DFT results

* C (space group Fd$\bar{3}$m, No. 227), antimony on a lattice site, charge 0, spin 1/2, about C3v symmetry, nucleus: C with 4 C at 1.52 to 1.57 Å, 2.58 Å from the atom with the most spin, mean of 3 alike: r2SCAN on HSE06 geometries (remark: the cell is far too small for this state; in a test radical the isotropic part was over 25% off the all-electron value) isotropic ¹³C hyperfine coupling a 32.1 MHz, axial ¹³C hyperfine coupling b (A∥ = a + 2b) -0.16 MHz